We ran r2SCAN+rVV10 on a neutral vacant Cu site (site 2 of 3) in NiCu$_{3}$ (space group #12) (nickel-rich, 32 atoms/cell) and found that its formation energy is 1.52 eV.

When a neutral Zr-on-Hf antisite defect in Al$_{4}$Hf$_{2}$ZrC$_{6}$ (space group #166) (vs. pure elements, 52 atoms/cell) is calculated with DFT (PBEsol), the formation energy is 0.10 eV.

When a neutral Te interstitial in Cd$_{3}$ZnSTe$_{3}$ (space group #160) (vs. pure elements, 32 atoms/cell) is calculated with DFT (PBEsol), the formation energy is 1.50 eV.

We ran DFT (PBEsol) on a neutral N interstitial in YScHf2P4 (space group P2/m) (32-atom cell, from the pure elements) and found that its formation energy is 0.87 eV.

When a neutral Zn-on-Sc antisite defect in Mg$_{4}$ScZn$_{5}$ (space group #123) (vs. pure elements, 40 atoms/cell) is calculated with PET-MAD-S 1.6 (machine-learned potential), the formation energy is 0.97 eV.

When a neutral Nb interstitial in NbNiSn (space group #216) (vs. pure elements, 24 atoms/cell) is calculated with DFT (PBEsol), the formation energy is 1.79 eV.

We ran vdW-DF2 on a neutral vacant Ag site in BaAg$_{2}$F$_{8}$ (space group #97) (vs. pure elements, 33 atoms/cell) (remark: doubtful: it includes the strain energy of another functional's geometry) and found that its formation energy is 6.21 eV.

We ran DFT (PBEsol) on a neutral O vacancy (site 2 of 4) in Cd2BiAsO6 (space group Cmc21) (40-atom cell, from the pure elements) and found that its formation energy is 2.00 eV.

When a neutral In vacancy (site 5 of 8) in In8N7As (space group Pm) (32-atom cell, from the pure elements) is calculated with DFT (r2SCAN) (remark: doubtful: the cell, or its vacuum, may be too small for this result), the formation energy is 4.94 eV.

We ran PET-MAD-S 1.6 (machine-learned potential) on a neutral N vacancy in rock-salt ScN (space group Fm-3m) (32-atom cell, N-rich) and found that its formation energy is 4.47 eV.

When a neutral vacant Se site (site 1 of 2) in NbWS$_{3}$Se (space group #156) (vs. pure elements, 48 atoms/cell) is calculated with MS-PBEl (remark: doubtful: it includes the strain energy of another functional's geometry), the formation energy is 2.93 eV.

We ran vdW-DF3-opt2 on a neutral vacant Sb site in Au$_{2}$Ga$_{2}$Sb (space group #194) (vs. pure elements, 30 atoms/cell) (remark: doubtful: it includes the strain energy of another functional's geometry) and found that its formation energy is 0.66 eV.

When a neutral vacant Ca site in SrCaMgPAs (space group #36) (vs. pure elements, 60 atoms/cell) is calculated with rev-vdW-DF2 (remark: doubtful: it includes the strain energy of another functional's geometry), the formation energy is 4.15 eV.

We ran rVV10 on a neutral vacant Pb site in La$_{2}$PbSnO$_{6}$ (space group #146) (vs. pure elements, 40 atoms/cell) (remark: doubtful: it includes the strain energy of another functional's geometry) and found that its formation energy is 2.54 eV.

We ran MACE-MPA-0 (machine-learned potential) on a neutral vacant Cu site (site 2 of 2) in MgCu$_{2}$P$_{2}$O$_{8}$ (space group #1) (vs. pure elements, 26 atoms/cell) and found that its formation energy is 2.62 eV.

When a neutral Ca interstitial in CaAg4P2 (space group Cmmm) (35-atom cell, from the pure elements) is calculated with DFT (PBEsol), the formation energy is 2.45 eV.

When a neutral vacant La site (13-fold site) in La$_{3}$ZnO (space group #74) (vs. pure elements, 30 atoms/cell) is calculated with DFT (PBEsol) (remark: doubtful: a label or description may not fit the structure that was computed), the formation energy is 1.52 eV.

We ran AM05 on a neutral vacant Sr site in SrSc$_{2}$Te$_{4}$ (space group #11) (vs. pure elements, 28 atoms/cell) (remark: doubtful: it includes the strain energy of another functional's geometry) and found that its formation energy is 4.28 eV.

We ran rMS-RPBEl on a neutral Ge-on-Sn antisite (4-fold site) in Sn3Ge2SiN8 (space group Cm) (28-atom cell, from the pure elements) (remark: doubtful: it includes the strain energy of another functional's geometry) and found that its formation energy is -0.56 eV.

When a neutral vacant Ir site (site 2 of 3) in TaIr$_{5}$ (space group #65) (tantalum-rich, 36 atoms/cell) is calculated with N12 (remark: doubtful: it includes the strain energy of another functional's geometry), the formation energy is 2.24 eV.

When a neutral Hf-on-Sb antisite defect in HfZrSbAs (space group #164) (vs. pure elements, 32 atoms/cell) is calculated with DFT (PBEsol), the formation energy is 4.68 eV.

We ran PET-OMAD-S (machine-learned potential) on a neutral vacant Te site (site 3 of 8) in Mo$_{2}$RuTe$_{4}$ (space group #1) (vs. pure elements, 28 atoms/cell) and found that its formation energy is 1.88 eV.

We ran r2SCAN+SOC on a neutral vacant vanadium site (6-fold site) in VTaC$_{2}$ (space group #143) (vs. pure elements, 36 atoms/cell) (remark: doubtful: it includes the strain energy of another functional's geometry) and found that its formation energy is 5.62 eV.

When a neutral Zn vacancy (site 2 of 3) in ZrPt6Zn5 (space group C2/m) (36-atom cell, from the pure elements) is calculated with DFT (r2SCAN) (remark: doubtful), the formation energy is 1.22 eV.

We ran vdW-DF2 on the neutral O interstitial in AuCuSi (space group #216) (vs. pure elements, 24 atoms/cell) (remark: doubtful: it includes the strain energy of another functional's geometry) and found that its formation energy is -0.56 eV.

When a neutral Pt-on-Ga antisite defect (8-fold site) in La$_{2}$ScPt$_{4}$Ga$_{3}$ (space group #115) (vs. pure elements, 30 atoms/cell) is calculated with PET-OMAD-S (machine-learned potential), the formation energy is -0.14 eV.

We ran DFT (PBEsol) on a neutral Sc-on-Ga antisite defect in Sc$_{5}$Ga$_{2}$Sn (space group #69) (vs. pure elements, 32 atoms/cell) and found that its formation energy is 2.70 eV.

We ran r2SCAN+rVV10 on a neutral P-on-Ni antisite defect in HfNi$_{4}$P$_{2}$ (space group #136) (vs. pure elements, 28 atoms/cell) and found that its formation energy is 1.61 eV.

When a neutral Sb vacancy (4-fold site) in BaAgCuSb2 (space group P4/nmm) (30-atom cell, from the pure elements) is calculated with DFT (r2SCAN), the formation energy is 0.83 eV.

When the neutral C interstitial in Ti$_{4}$SbN$_{2}$S (space group #187) (vs. pure elements, 32 atoms/cell) is calculated with DFT-LDA (remark: doubtful: it includes the strain energy of another functional's geometry), the formation energy is 3.49 eV.

We ran vdW-DF2 on a neutral Sc interstitial in Sc$_{5}$In$_{2}$Al (space group #139) (vs. pure elements, 32 atoms/cell) (remark: doubtful: it includes the strain energy of another functional's geometry) and found that its formation energy is 2.30 eV.

We ran DFT (PBEsol) on a neutral vacant Se site (site 2 of 2) in Pb$_{4}$Se$_{3}$Te (space group #65) (vs. pure elements, 32 atoms/cell) and found that its formation energy is 2.28 eV.